Simulation summary

compound & case & method & remark & result \\
\hline
Sn-doped InN (P63mc, 2.78% of In sites substituted, 8.9×10²⁰ cm⁻³) & periodic array of neutral dopants, at the undoped r2SCAN lattice, no spin-orbit coupling & HSE06 on r2SCAN geometries & this method missed its lab check & calculated change in the gap between the host-like VBM and CBM on doping -0.110 eV \\
GaN (P63mc) with B on 1.39% of the Ga sites (6.1×10²⁰ cm⁻³) & periodic array of neutral dopants, at the undoped r2SCAN lattice, no spin-orbit coupling & TASK on r2SCAN geometries & the same calculation in HSE06 missed its lab check & calculated change in the gap between the host-like VBM and CBM on doping -0.027 eV \\
diamond (Fd-3m) with 1.56% of the C atoms replaced by Sb (2.8×10²¹ cm⁻³) & periodic array of neutral dopants, at the undoped r2SCAN lattice, no spin-orbit coupling & r2SCAN meta-GGA & the same calculation in HSE06 missed its lab check & calculated change in the gap between the host-like VBM and CBM on doping -0.333 eV \\
HfS₂ (P-3m1) with 1.04% of the S sites occupied by Cl (3.1×10²⁰ cm⁻³) & bulk layered crystal, periodic array of neutral dopants, at the undoped r2SCAN+rVV10 lattice, no spin-orbit coupling & LAK on r2SCAN+rVV10 geometries & the same calculation in HSE06 missed its lab check & calculated change in the gap between the host-like VBM and CBM on doping 0.000 eV \\
4H-SiC (P63mc) doped with magnesium to 1.3×10²¹ cm⁻³ (2.78% of the carbon sites) & periodic array of neutral dopants, site beside 4 Si (quasi-cubic), at the undoped r2SCAN lattice, site symmetry 1, no spin-orbit coupling & HSE06 on r2SCAN geometries & not checked against measurements; another form is close in energy, and other methods may prefer it; other states lie between the host-like edges & calculated change in the gap between the host-like VBM and CBM on doping 0.301 eV; calculated gap between occupied and unoccupied bands of the doped supercell at the sampled k-points 0.988 eV \\
InP (space group F-43m) doped with 6.1×10²⁰ cm⁻³ Hf occupying 3.12% of the In sublattice & periodic array of neutral dopants, at the undoped r2SCAN+rVV10 lattice, no spin-orbit coupling & LAK on r2SCAN geometries & the same calculation in HSE06 missed its lab check; dopant states pin the Fermi level, so the carrier count is an estimate & calculated change in the gap between the host-like VBM and CBM on doping 0.137 eV \\
Ti-doped 4H-SiC (P6₃mc, 1.56% of C sites substituted, 7.6×10²⁰ cm⁻³) & periodic array of neutral dopants, site beside 4 Si (quasi-cubic), at the undoped r2SCAN lattice, site symmetry m, no spin-orbit coupling & HSE06 on r2SCAN geometries & this method missed its lab check; other states lie between the host-like edges & calculated change in the gap between the host-like VBM and CBM on doping 0.157 eV \\
In-substituted GaN (P63mc, Ga-site dopant fraction 2.78%, dopant concentration 1.2×10²¹ cm⁻³) & periodic array of neutral dopants, at the undoped r2SCAN lattice, no spin-orbit coupling & LAK on r2SCAN geometries & the same calculation in HSE06 missed its lab check & calculated change in the gap between the host-like VBM and CBM on doping -0.054 eV \\